Simulation summary

LaPdZnGe2 (lanthanum palladium zinc germanide) (I-4m2), (100)-oriented surface, 8.4 Å film
functional: MS-PBEl
remark: doubtful: it includes the strain energy of another functional's geometry
surface energy γ: 1.22 J/m^2

SrRh2B2 (strontium rhodium boride) (Fddd), (010)-oriented surface, 4.7 Å film
functional: PBEsol
remark: doubtful
near-Fermi-level density of states (DOS, window half-width ≈ 0.2 eV): 0.522 states/eV per atom